Calculated properties

Task: estimate the DFT (r2SCAN) result for Zn₅Ga₁₆Sn₃As₂₄ in P2.
Answer: calculated bandgap energy 0.00 eV

Q: What does DFT (r2SCAN) give for LiCaLuMg₃N₄ in Pm?
A: The calculated density is 4.76 g/cm3, the energy above the lowest-energy combination of other phases is 44 meV atom⁻¹ and the cohesive energy Ec is 4.32 eV per atom.

Q: What does hybrid DFT (HSE06) give for MgSb2O4 in P42/mbc?
A: The calculated bandgap energy is 3.42 eV.

Task: estimate the r2SCAN+rVV10 result for CsRb₅Mg₅Br₂Cl₁₄ in I4mm (no spin).
Answer: calculated density 3.12 g/cm3 and cohesive energy Ec 3.54 eV per atom